Computed values

- Ra$_2$CdO$_3$ (space group Imm2, orthorhombic): DFT-HSE06 calculated band gap 1.84 eV
- LiZn$_6$IO$_4$F$_{12}$ (space group Pmmm, orthorhombic): DD-r2SCANH with spin-orbit coupling calculated band gap 5.11 eV
- Mg2WO5 (space group Cmcm): DFT-HSE06 calculated band gap 3.91 eV
- Li$_2$ThTe$_3$ (space group Fddd, orthorhombic): DFT-r2SCAN calculated band gap 1.74 eV